First-principles data

LaYIn4 (Imm2) by r2SCAN => mean Bader basin volume (La) 25.3 Å³, mean Bader basin volume (Y) 19.8 Å³, mean Bader basin volume (In) 29.4 Å³
Mg2Pd8As (Immm, orthorhombic) by r2SCAN => interband ε2 (0.5 eV) 57, interband ε2 (0.75 eV) 47, interband ε2 (1 eV) 44, interband ε2 (1.25 eV) 32, interband ε2 (1.5 eV) 26, interband ε2 (2 eV) 18